{"compound": "Ca2Pt4Zn3Al3", "space_group": "P6/mmm", "method": "r2SCAN+rVV10", "formation energy per atom [eV atom⁻¹]": -0.8}